Calculated properties

Re₃B on top of GaN (0001) | DFT (r2SCAN) | interface energy per unit area: 2.87 J/m²
Fm-3m ScSe(100) on P42/n Nb3Si(120) | r2SCAN+rVV10 | interface separation energy: 2.13 J/m² | minimum distance across the interface d_min: 2.58 angstrom | work function of ScSe minus that of Nb₃Si: -1.02 eV
MgF₂ (101) with a rhombohedral LaAlO₃ (0001) overlayer | r2SCAN+rVV10 with HSE06 band edges | valence band discontinuity ΔEv (positive if higher in LaAlO₃): 2.89 eV | conduction band discontinuity ΔEc (positive if higher in LaAlO₃): -1.50 eV
MgSiAs₂ (101) with a GaAs (110) overlayer | r2SCAN+rVV10 | interface separation energy: 0.87 J/m² | minimum distance across the interface d_min: 2.37 angstrom | interfacial dipole shift: 0.05 eV